Simulation summary

compound & space group & case & method & remark & result \\
\hline
isolated Sc atom on defective free-standing ML 1T-HfSe$_2$ (one V_Se, upper Se sublayer) & - & - & RPBE on r²SCAN+rVV10 geometries & the same calculation in r2SCAN+rVV10 missed its lab check; may not be converged & relative energy of the permeation transition state (reference: isolated atom) -1.63 eV; saddle-point energy for permeation through the sheet, relative to an adatom on the pristine sheet 1.96 eV \\
reaction H2* → 2 H* on Al-terminated Al3Ta(110) precovered with 21.5 H per nm² & - & cell cross-section 1.4 nm^2 & harmonic transition-state theory on r²SCAN+rVV10//rev-vdW-DF2 & the same calculation in rev-vdW-DF2 missed its lab check on clean surfaces' barriers; the layer rearranges into a higher form than its reference, and a lower one may exist; the barrier may be too high, as the path starts above the reactants' lowest state; the layer is metastable; the products may have a lower form, or attract & log10 of the reverse reaction rate per site in s⁻¹ at unit coverages and 300 °C 7.2 \\
RuAl & Pm-3m & C-C pair (interstitial C), CsCl type structure, 108-site supercell, 1.51 Å apart, sharing 3 host neighbours, each C beside 2 Al and 4 Ru & r2SCAN meta-GGA & not checked against measurements & pair binding energy (positive when binding is favorable) -0.384 eV \\
clean Ni(111) & - & ordered monolayer of the phosphonic acid C11H23O3P (R-PO(OH)2 → RPO3H* + ½ H2, R = undec-10-enyl), 1-molecule cell, 3.21 molecules/nm² & optB88-vdW on rev-vdW-DF2 geometries & not checked against measurements; uncertain by about 0.2 μB & change in the ferromagnetic slab's spin magnetic moment on monolayer formation 0.3 μB per molecule \\
bare Ru(0001) & - & band of the C-C stretch of CH3 bonded to C (mixed with the rock of CH3 bonded to C; the higher in wavenumber of 2 such; one mode per cell) at the reacting site after the step AlMe2(OiPr) → AlMe(OiPr)* + Me*, 1.0 nm² cell & DFT (PBEsol) & not checked against measurements; the product may have lower forms & IR intensity per cell with the field normal to the surface 0.0 km/mol \\
m-ZrO$_2$ & - & nearest-neighbor $\mathrm{Cl_{O}}$–$\mathrm{Nb_{Zr}}$ pair, charge -1, spin 1/2, on the O site with 3 Zr at a mean 2.09 Å, about C1 symmetry, nucleus: O with 3 Zr at 2.09 to 2.26 Å and 1 Nb at 2.18 Å, 2.18 Å from the atom with the most spin & r²SCAN on HSE06 geometries & - & ¹⁷O quadrupolar coupling constant C$_Q$ -1.70 MHz; local spin population from Voronoi analysis 0.033 electrons \\
OH/H-terminated Ge(100)-(2×1) (one of each per dimer, all OH on the same side of the dimer row) & - & gain peak (mostly the antisymmetric C-H stretch of CH3 bonded to N; the lower in wavenumber of 2 such) in the infrared difference spectrum (after less before, reacting groups only, field normal to the surface, 20 cm-1 line width) of the step O-H* + Hf(NMe2)4 → O-Hf(NMe2)3* + HNMe2, supercell cross-section 1.3 nm² & r²SCAN+rVV10 & not checked against measurements; the product may have lower forms & ΔI$_{IR}$ gained per cell (equal-height single line) 42 km/mol \\
surface reaction CH$_2$C_ads → CHC_ads + H_ads on Ti$_5$Si$_3$(0001), Si/Ti termination & - & - & harmonic transition-state theory on RPBE//rev-vdW-DF2 & the program warned about an electronic state; an adsorbed atom has sunk below the surface & log10 of the forward rate coefficient in s⁻¹ at 200 °C 12.7; log10 of the forward rate coefficient in s⁻¹ at 300 °C 12.8; log10 of the forward rate coefficient in s⁻¹ at 400 °C 12.8 \\
amorphous In-Ga-Zn oxide (In:Ga:Zn = 10:1:1) & - & Zn atom (bonded to 5 O; 3.36 Å from the defect) at interstitial H (charge +1; as a hydroxyl; nearest metals In at 2.5 Å, In at 2.6 Å, In at 2.6 Å, In at 2.7 Å and In at 3.2 Å) & r2SCAN meta-GGA & such values missed their lab check; a learned potential made the glass & ⁶⁷Zn quadrupolar coupling constant C_Q -16.3 MHz; EFG asymmetry parameter η 0.34 \\
free-standing rutile (P42/mnm) TiO$_2$(110) slab with 6 cation layers & - & 2×1 cell, bare, 1 Ce_Ti per 38 Å² cell, dopants in the middle layers & LDA on r²SCAN+rVV10 geometries & not checked against measurements & solution energy (taking up fluorite CeO2 and giving off rutile TiO2) 1.911 eV per Ce; magnitude of the doping-induced change in the vacuum-level step 0.41 eV \\
α-cristobalite SiO2(101) with 4.9 single silanols per nm² & - & band of the O-H stretch of hydrogen-bonded OH bonded to Si (one mode per cell) at the reacting site after the step O-Hf(OMe)3* → O-HfH(OMe)2* + H2C=O (earlier: Hf(OMe)4 monomer binds at O-H and loses OMe as MeOH), 1.6 nm² cell & rev-vdW-DF2 & not checked against measurements; the product may have lower forms & IR intensity per cell with the field normal to the surface 280 km/mol \\
the reaction SiH3Cl* → SiH3* + Cl* on Ru/Si-terminated CsCl-type RuSi(110) precovered with 16.5 Ru per nm² & - & 0.97 nm² cell & rev-vdW-DF2 & this method missed its lab check on clean surfaces' barriers; the surface itself rearranges; the program warned about an electronic state; only an estimate, as no saddle converged; a reactant or product has no intact minimum; it binds differently on the clean surface & transition-state destabilisation relative to the clean surface, both energies referenced to the gas (positive = less stable) 0.68 eV \\